DFT results

At the PBE0 level, BaMnO3 (barium manganite) in P6_3mc shows a calculated E_gap of 4.74 eV.